r2SCAN+rVV10 and r2SCAN run on orthorhombic ordered Ba0.25Sr0.25Ca0.5S (Imma) finished: hole effective mass including the polaron correction = 1.4 m_e
r2SCAN+rVV10 and r2SCAN run on monoclinic CuPSe4 (C2/c) finished: hole effective mass including the polaron correction = 1.6 m_e